First-principles data

## monoclinic zirconia in P21/c, No. 14, defect pair of a native O interstitial and Cl substituting for O, charge -2, spin 1/2, on the O site with 3 Zr at a mean 2.09 Å, about C1 symmetry, nucleus: Zr with 7 O at 2.06 to 2.28 Å, 3.15 Å from the atom with the most spin
HSE06 results
remark: not checked against measurements
⁹¹Zr quadrupole coupling constant C_Q: -11.4 MHz
asymmetry of the EFG tensor: 0.50